Calculated properties

| Compound | Symmetry | Method | Theoretical band gap Eg [eV] |
|---|---|---|---|
| PdPt5Ge3 | Amm2 | r2SCAN+rVV10 | 0.0 |